First-principles data

B3LYP-D4/C-PCM run on the first intermediate in the aqueous cleavage of the Sn-O bond of Sn(OH)3-OSn(OH)3 (a cluster model of SnO2) by H3PO4, no further explicit waters, etchant at 1 mol/L, a path on which the metal first binds the new group; at this point: with the bond whole and a new group other than water on the metal finished: length of the Sn–O bond to the leaving group = 1.971 Å